Sn4Si3Ge5 (Cm) / PBE+D3(BJ) / N(E) within ~0.4 eV of EF 0.076 states/eV per atom / mixing energy relative to SnSi2 and SnGe2 in the Cm structure 6.910 meV/atom
gamma-brass Zn11Ir2 / PBE / N(E) within ~0.4 eV of EF 0.311 states/eV per atom
NbMoS2Se2 (P3m1), Sb substituting for Se (next to 3 Mo), 1 in 8 / PBE+D3(BJ) (remark: doubtful) / N(E) within ~0.4 eV of EF 0.513 states/eV per atom
Sn3Au3CuAg (No. 6), Cd replacing Au (site 3 of 3), dopant: Cd, 16.7% / vdW-DF-cx / N(E) within ~0.4 eV of EF 0.400 states/eV per atom
Mo2CSi (P-6m2) / LDA / N(E) within ~0.4 eV of EF 0.475 states/eV per atom
NbTa2CN2 (No. 38) / r²SCAN / N(E) within ~0.4 eV of EF 0.222 states/eV per atom
TaSiC2 (No. 186) / PBE / N(E) within ~0.4 eV of EF 0.346 states/eV per atom
AlCu (R-3m) / PBE+D3(BJ) (remark: doubtful: the k-mesh, or the interpolation on it, may be too coarse) / N(E) within ~0.4 eV of EF 0.317 states/eV per atom
Ge2Si5C (No. 25) / PBEsol / N(E) within ~0.4 eV of EF 0.067 states/eV per atom
TiSnSe4, 2D sheet / PBE / N(E) within ~0.4 eV of EF 0.281 states/eV per atom
ruthenium oxide (No. 205) / r²SCAN / N(E) within ~0.4 eV of EF 0.448 states/eV per atom
Al2CuPt2 (No. 156), Ru replacing Pt (next to 5 Al, 3 Cu and 3 Pt), 1/12 substitution / PBEsol / N(E) within ~0.4 eV of EF 0.443 states/eV per atom